Task: estimate the HSE06 result for a two-dimensional crystal of SnZrS4.
Answer: calculated direct band gap 1.841 eV

Task: estimate the GFN1-xTB (tight binding) result for ordered Ga0.6Al0.4P0.6As0.4 (No. 160).
Answer: bulk elastic modulus 65 GPa

Q: What does PET-MAD-S 1.6 (machine-learned potential) give for ordered Al0.75Ga0.25Bi (No. 215) (-1% biaxial strain in the (001) plane)?
A: The energy relative to the unstrained structure is 1.411 meV/atom and the ⟨σ_∥⟩ (tension positive) is -0.674 GPa.

Task: estimate the TPSS result for CoVSi (No. 216) (+3% biaxial strain in the (001) plane).
Answer: calculated band gap 0.50 eV